Calculated properties

[PBEsol] Al6NiTi (C2/m), (010) surface plane, thickness t = 9.8 Å: calculated band gap Eg = 0.00 eV
[r2SCAN+rVV10] La2PbI2 (P-3m1), sheet, 3 layers: cleaving energy = 0.20 J m-2
[r2SCAN] stannite Cu2CdGeSe4 (I-42m), (100) surface, 14.3 Å film: E_surf = 0.70 J m-2
[r2SCAN] Y6MnSn2 (P-62m), (10-10) surface, 7.0 Å film: E_surf = 1.11 J m-2
[HSE06] Ni6HfSi4 (P-6m2), neutral hydrogen interstitial (H_{i}), 33-site supercell: density of states within about 0.4 eV of the Fermi energy = 0.323 states/eV per atom
[PBEsol] CoFe2Mn3, (010)-oriented film, film thickness ~8 Å, plane indexed on the ordered lattice, Pt replacing the outermost Mn atoms (remark: doubtful): mean NN distance = 2.366 Å, geometric thickness (center to center of the outermost atoms) = 6.853 Å, nearest-neighbor distance between a substituted site and the rest of the film = 2.493 Å
[r2SCAN+D3(BJ)-ATM] IrBiSe (P213), (001) surface, 9.4 Å film: valence band maximum below the vacuum level = 4.69 eV
[r2SCAN] molybdenum mononitride (P63/mmc), nitrogen-site chlorine (ClN), x_Cl = 25%: cell parameter a = 2.882 Å, average distance from the dopant site to its 6 nearest neighbors = 2.706 Å
[HSE06] Cu2MgSr (P63/mmc), neutral antisite copper on the magnesium sublattice (CuMg), 32-site supercell: density of states within about 0.4 eV of the Fermi energy = 0.396 states/eV per atom
[r2SCAN+D3(BJ)-ATM] Ti3Se (Cmcm), (010) surface, 14.1 Å film: calculated band gap Eg = 0.00 eV
[r2SCAN+D3(BJ)-ATM+SOC] In2GeSiO7 (Cm), indium-site scandium (ScIn), 1/6 substitution: energy of substitution = -5.12 eV
[LDA] Ni2NpSi2 (I4/mmm), silicon-site aluminum (AlSi), 1/16 substitution: density of states within about 0.4 eV of the Fermi energy = 1.770 states/eV per atom, spin polarisation near the Fermi level = -0.16 %, total spin magnetic moment of the cell = 0.544 Bohr magnetons, largest local magnetic moment (spin contribution) = 3.211 Bohr magnetons
[HSE06] Ge3Si2 (Imm2), Al substituting for Si (site 2 of 4), 1 in 20: calculated energy of the lowest unoccupied state relative to the highest occupied state = 0.000 eV
[vdW-DF2] Rh5Ge2Si (Pbam), Zn substituting for Si, 1 in 4: density of states within about 0.4 eV of the Fermi energy = 0.548 states/eV per atom
[HSEsol] YMgGe (I4/mmm), (001) surface plane, thickness t = 22.7 Å: calculated band gap Eg = 0.00 eV
[PBEsol] Cd2SSe (Pm), cadmium-site copper (CuCd) (site 1 of 6), 1/12 substitution (remark: doubtful): calculated maximum gap around the Fermi energy = 0.406 eV
[MACE-MPA-0 (machine-learned potential)] SnAg2BaTeS2Se (P1): enthalpy of formation = -0.71 eV atom⁻¹
[r2SCAN] C14 Co2Ta (P63/mmc): cell parameter a = 4.784 Å, cell parameter along the c axis = 7.765 Å; vs lab value: a = 4.797, c = 7.827 Å (α, MgZn2 type, X-ray diffraction)
[HSE06] CrRh2 (Cmcm), (001) surface, 10.5 Å film: density of states within about 0.2 eV of the Fermi energy = 0.835 states/eV per atom
[PBEsol] Ga5MnZr (P4/mmm), zirconium-site sodium (NaZr), 1/4 substitution: density of states within about 0.4 eV of the Fermi energy = 0.516 states/eV per atom, spin polarisation near the Fermi level = -35.79 %, total spin magnetic moment of the cell = 6.072 Bohr magnetons, largest local magnetic moment (spin contribution) = 1.622 Bohr magnetons
[HISS] Fe4ScSi2 (P42/mnm), (001) surface plane, thickness t = 7.4 Å (remark: doubtful: it includes the strain energy of another functional's geometry): E_surf = 1.52 J m-2
[r2SCAN] Cs2AsF5 (I4mm), (100) surface, 6.6 Å film: mean NN distance = 2.193 Å, film thickness (nucleus to nucleus) = 5.765 Å, shortest interatomic distance = 1.785 Å
[r2SCAN] PtMgBa2O6 (Fm-3m): cell parameter a = 8.087 Å
[r2SCAN] Ir2CaBaN2 (P-4m2), neutral iridium self-interstitial (Ir_{i}), 24-site supercell: largest displacement of a host atom = 0.478 Å